Calculated properties

TaN (space group P-6m2, #187), diffusion of interstitial tin / RPBE on r2SCAN geometries (remark: not checked against measurements; a lower path may be missing) / in-plane migration barrier, (001) plane: 3.98 eV / Em (3D), upper bound: 4.82 eV / solution energy at the highest saddle point, relative to bulk Sn: 18.13 eV / migration barrier for purely interstitial diffusion, without occupying a host lattice site: 2.59 eV
Se-doped AlAs (F-43m, 3.4×10²⁰ cm⁻³, 1.56% of As sites substituted), periodic array of neutral dopants, at the undoped r2SCAN lattice, no spin-orbit coupling / r2SCAN meta-GGA (remark: not checked against measurements) / penetration of the Fermi level into the conduction band: 0.213 eV